DFT results

compound	space group	method	formation energy [eV/atom]	measured
LiClO₄	Pnma, orthorhombic	revPBE+D3	-0.54	formation enthalpy = -381 kJ/mol (298.15 K)